DFT results

Compound	Space group	Theory	Bulk modulus B_0 [GPa]
Sr3V2O8	R-3m	GGA-PBEsol	90